DFT results

AgCrF₄ (P2₁/c, monoclinic) by r2SCAN+U => theoretical density 4.96 g/cm3, formation energy with respect to competing phases 17 meV/atom
GdO₆Sc₂U (Pmc2₁, orthorhombic) by r2SCAN+U => magnetic moment per atom 0.00 Bohr magnetons per atom
CsTi2O3N (P-1) by r2SCAN+rVV10 => theoretical minimum direct band gap 2.86 eV
Ag₂KPSe₄ (I4̄2m, tetragonal) by DFT-HSE06 => theoretical energy gap 1.22 eV
CrO₆OsTi (P4₂nm, tetragonal) by r2SCAN+U => largest atomic magnetic moment 2.32 Bohr magnetons, saturation magnetic polarisation Js 0.00 T, energy gain of the FM state over the most stable alternative spin configuration -79.3 meV per magnetic atom
As₄K₃NaPt₂ (P1̄, triclinic) by r2SCAN+rVV10 => E_form -0.57 eV per atom
LaLi₂Pd₂ (I4/mmm, tetragonal) by PBEsol, fully quasi-harmonic => direction-averaged CLTE (PBEsol, full QHA, T = 300 K) 18.1 ppm/K
Tl4BaSI4 (I4/m) by DFT-r2SCAN => average volume per atom 41.6 A^3/atom
CoH (cobalt monohydride) (P6₃mc, hexagonal) by DFT-r2SCAN => theoretical density 7.17 g/cm3, formation energy with respect to competing phases 200 meV/atom, cohesive energy (E_coh) 3.33 eV per atom, N(EF) 0.61 per eV per atom
BrFeO₃Sr₂ (P4/nmm, tetragonal) by r2SCAN+rVV10 => splitting between majority- and minority-spin CBMs 0.00 eV
Ir₃Th₇ (P6₃mc, hexagonal) by DFT-r2SCAN => magnetic moment per atom 0.00 Bohr magnetons per atom
MgMnO₆Si₂ clinopyroxene (P2₁/c, monoclinic) by r2SCAN+U => average volume per atom 10.8 A^3/atom
GaLaSn (P3m1, trigonal) by DFT-r2SCAN => magnetic moment per atom 0.00 Bohr magnetons per atom
BaCrSe3 (P63/mmc) by DFT-PBE => E_form -1.07 eV per atom
Sr(N₃)₂ (strontium azide) (Fddd, orthorhombic) by r2SCAN+rVV10 => theoretical density 2.80 g/cm3, formation energy with respect to competing phases 35 meV/atom, cohesive energy (E_coh) 4.68 eV per atom; vs measured: density = 2.73 g/cm³
Co₂H₅Ir (P1, triclinic) by DFT-r2SCAN => average volume per atom 7.8 A^3/atom